First-principles data

## ordered Mg0.5Zn0.5O (P3m1, No. 156)
r2SCAN results
net magnetization: 0.00 Bohr magnetons per atom

## CsMg2BiTe (Pnma)
HSE06+D3 results
net magnetization: 0.00 Bohr magnetons per atom